DFT results

monoclinic VW₂S₃Se₃ [Cm] / BEEF-vdW (remark: doubtful: it includes the strain energy of another functional's geometry) / formation energy: -0.7 eV per atom
trigonal MnW₂Te₄Se₂ [P3m1] / SevenNet-0 (machine-learned potential) (remark: not the ground state; doubtful: it includes the strain energy of another functional's geometry) / formation energy: -0.2 eV per atom
Ag3POTe3 [Cm] / GGA-PBEsol / formation energy: -0.2 eV per atom
BaW7O9 [P4/mmm] / BEEF-vdW (remark: doubtful: it includes the strain energy of another functional's geometry) / formation energy: -1.5 eV per atom